First-principles data

formula & space group & method & result \\
\hline
cubic Y$_4$MgAu & F-43m, cubic & r2SCAN & main component V$_{zz}$ of the EFG tensor at Mg 0.19 ×10²¹ V/m²; asymmetry parameter of the electric field gradient at Mg 0.00; unsigned quadrupole coupling constant (QCC) of Mg 0.914 MHz; highest-frequency Mg NQR line 0.274 MHz \\
monoclinic Ca$_2$MgMoO$_6$ & C2/m, monoclinic & r2SCAN & electron effective mass m$_n$* (density of states) 2.4 mₑ; effective density of states for electrons at T = 300 K 9.3e+19 per cm³; energy offset of the second conduction band from the first 0.19 eV; effective hole mass 2.2 mₑ; m$_h$* (DOS) 3.3 mₑ; N$_v$ at 300 K 1.5e+20 per cm³ \\
tetragonal GdYCr$_2$O$_8$ & I-4m2, tetragonal & r2SCAN+U & average volume per atom 13.4 A^3/atom \\
orthorhombic Ta$_4$Mo$_3$Pt & Pmmm, orthorhombic & r2SCAN & bulk modulus B 247 GPa \\
monoclinic BaPbO$_2$ & P2$_1$/c, monoclinic & r2SCAN+SOC & spin-splitting energy ΔE (VB) 0.00 meV; linear-in-k valence-band spin-splitting parameter 0.00 eV Å; spin splitting Δ$_{CB}$ 0.00 meV; SOC-induced spin-splitting parameter α (conduction band) 0.00 eV Å \\
monoclinic BaPbSiS$_4$ & P2$_1$/m, monoclinic & r2SCAN+rVV10 & energy above hull (E$_{hull}$) 0.0 meV/atom; cohesive energy 4.55 eV atom⁻¹; ρ$_{calc}$ 4.68 g/cm^3; SOC-corrected formation energy -1.304 eV atom⁻¹ \\
tetragonal YBiO$_2$F$_2$ & P-4m2, tetragonal & r2SCAN shifted to the HSE06 gap+SOC & optical absorption edge at 1 μm⁻¹ (direct transitions only) 3.83 eV; theoretical absorption edge offset above E$_g$ 1.10 eV; optical absorption edge at 10 μm⁻¹ (direct transitions only) 4.18 eV; absorption coefficient at 589 nm from direct transitions 0.00 per μm; ideal PCE at 0.5 μm absorber thickness (direct transitions only) 0.1 % \\
orthorhombic ScCuAl$_4$ & Cmcm, orthorhombic & r2SCAN & Fermi-level DOS projected onto Sc 3d orbitals (per eV per Sc atom) 0.72; Fermi-level DOS projected onto Cu 3d orbitals (per eV per Cu atom) 0.072; Fermi-level DOS projected onto Al 3p orbitals (per eV per Al atom) 0.22 \\
orthorhombic CuMnHfS$_4$ & Imma, orthorhombic & r2SCAN & main component V$_{zz}$ of the EFG tensor at Cu -1.71 ×10²¹ V/m²; asymmetry parameter of the electric field gradient at Cu 0.05; unsigned quadrupole coupling constant (QCC) of Cu 9.09 MHz; highest-frequency Cu NQR line 4.55 MHz; main component V$_{zz}$ of the EFG tensor at Mn -0.81 ×10²¹ V/m²; asymmetry parameter of the electric field gradient at Mn 0.09 \\
Ca2YCu & P4mm & r2SCAN & nearest-neighbour Y–Cu distance 2.92 angstrom; nearest-neighbour Ca–Cu distance 3.18 angstrom; nearest-neighbour spacing d(Ca–Ca) 3.59 angstrom \\
rhombohedral Sc$_3$Zr$_2$N$_4$ & R-3m, rhombohedral & r2SCAN & reflectivity (450 nm) 35 %; reflectivity (550 nm) 62 %; reflectivity (633 nm) 63 %; reflectivity (650 nm) 63 % \\
tetragonal ScPaTi$_2$O$_8$ & I-4, tetragonal & r2SCAN & energy separation between the two highest valence bands 0.27 eV \\
hexagonal Zr$_2$PdPtGa$_2$ & P-6m2, hexagonal & r2SCAN & main component V$_{zz}$ of the EFG tensor at Zr -3.40 ×10²¹ V/m²; asymmetry parameter of the electric field gradient at Zr 0.02; unsigned quadrupole coupling constant (QCC) of Zr 14.5 MHz; highest-frequency Zr NQR line 4.34 MHz; main component V$_{zz}$ of the EFG tensor at Pd 10.7 ×10²¹ V/m²; asymmetry parameter of the electric field gradient at Pd 0.01 \\
YSc2Ir & Cmcm & r2SCAN & average volume per atom 23.2 A^3/atom \\
tetragonal Mg$_4$Ga$_5$Sn & P4/mmm, tetragonal & r2SCAN & reflectance dip wavelength 630 nm; reflectance at the local minimum of the reflection spectrum 83 % \\
Cd4ZnF10 & R-3m & r2SCAN & r2SCAN band gap before spin-orbit correction 3.46 eV \\
orthorhombic Pd$_2$ZnSi & Cmcm, orthorhombic & r2SCAN & elastic constant C$_{11}$ 158 GPa; elastic constant C$_{12}$ 113 GPa; elastic constant C$_{13}$ 126 GPa; elastic constant C$_{22}$ 220 GPa; elastic constant C$_{23}$ 127 GPa; elastic constant C$_{33}$ 297 GPa \\
tetragonal HfPt$_5$Si & P4/mmm, tetragonal & r2SCAN & unscreened free-electron (Drude) plasma energy 3.13 eV; minimum unscreened plasma energy over polarizations 3.04 eV; lowest-energy plasmon 22.27 eV; percentage of solar radiation absorbed by an opaque slab 45 %; visible light transmittance of a 10 nm film 13 %; spectral width of the hyperbolic regime 0.00 eV \\
GdCd2 & P6/mmm & r2SCAN & elastic constant C$_{11}$ 127 GPa; elastic constant C$_{12}$ 37.7 GPa; elastic constant C$_{13}$ 38.6 GPa; elastic constant C$_{33}$ 64.7 GPa; elastic constant C$_{44}$ 25.1 GPa \\
InTiS2 & C2/m & r2SCAN & ratio of absorption cross-section to particle volume for a small sphere suspended in water at wavelengths of 400 to 700 nm 21 μm²/μm³; ratio of absorption cross-section to particle volume for a small sphere suspended in water at wavelengths of 700 to 1350 nm 6.9 μm²/μm³ \\
MnCr2V3(PO4)6 & P1 & HSE06 & theoretical direct band gap 1.60 eV \\
orthorhombic MoMn$_5$Co$_6$ & Immm, orthorhombic & r2SCAN & main component V$_{zz}$ of the EFG tensor at Mo -0.66 ×10²¹ V/m²; asymmetry parameter of the electric field gradient at Mo 0.86; unsigned quadrupole coupling constant (QCC) of Mo 0.350 MHz; highest-frequency Mo NQR line 0.095 MHz \\
monoclinic Ca$_6$AgIn$_5$ & P2/m, monoclinic & r2SCAN & Bader volume averaged over Ca sites 15.5 Å³; Bader volume averaged over Ag sites 36.2 Å³; Bader volume averaged over In sites 40.8 Å³ \\
Y8SbAs3Te4 & R-3m & r2SCAN+rVV10 & Fermi-level DOS projected onto Te 5p orbitals (per eV per Te atom) 0.085 \\
tetragonal SrPdAuGe$_2$ & I-4m2, tetragonal & r2SCAN & reflectance dip wavelength 480 nm; reflectance at the local minimum of the reflection spectrum 38 % \\
tetragonal Ca$_2$Ag$_3$InGe$_4$ & P-4m2, tetragonal & r2SCAN & interband part of Im ε(ω) at a photon energy of 3 eV 16; interband part of Im ε(ω) at a photon energy of 5 eV 5.5 \\
rhombohedral BaMg$_4$AgZn$_2$ & R-3m, rhombohedral & r2SCAN & lightness in the CIE L*a*b* color space 88; CIELAB a* (+ red, − green) -2; yellowness (b*) 1; CIELAB chroma C* 2 \\
monoclinic HgCrIrO$_6$ & C2, monoclinic & r2SCAN & theoretical band gap with SOC 0.00 eV \\
trigonal HgS$_2$O$_6$F$_2$ & P-3, trigonal & r2SCAN & r2SCAN band gap before spin-orbit correction 3.55 eV \\
Ba8Mn3N8 & C2/m & HSE06 & theoretical energy gap for one spin direction 0.60 eV \\
monoclinic NaTiVO$_5$ & C2/c, monoclinic & r2SCAN & unsigned quadrupole coupling constant (QCC) of Ti 65.2 MHz; highest-frequency Ti NQR line 13.9 MHz; main component V$_{zz}$ of the EFG tensor at V -1.45 ×10²¹ V/m²; asymmetry parameter of the electric field gradient at V 0.89; unsigned quadrupole coupling constant (QCC) of V 1.82 MHz; highest-frequency V NQR line 0.357 MHz \\
orthorhombic Ca$_5$LaAu$_6$ & Cmmm, orthorhombic & r2SCAN & ε$_1$ at 633 nm -7.3; Im(ε) at 633 nm 5.4 \\